Computed values

rev-vdW-DF2 gives the band of the O-H stretch of OH bonded to Sn (one mode per cell) at the reacting site after the step Sn-O-H* + HfCl4 → Sn-O-HfCl3* + HCl (earlier: SnCl4 binds at O-H and loses Cl as HCl, then H2O replaces the grafted group's Cl with OH, releasing HCl (three times)) on α-cristobalite SiO2(101) surface with 4.9 single silanol groups per nm² (1.6 nm² supercell) (remark: the product may have lower forms) an average length of the stretching bonds of 0.975 Å.
DFT-PBEsol gives the band of the symmetric N-C stretch of CH3 bonded to N (the lower in wavenumber of 2 such; one mode per cell) at the reacting site after the step HfCp(NMe2)3 → Hf(C5H5)(NMe2)2* + NMe2* on pristine Si(100) in the p(2×2) asymmetric-dimer structure (1.2 nm² supercell) (remark: the product may have lower forms) an average length of the stretching bonds of 1.473 Å.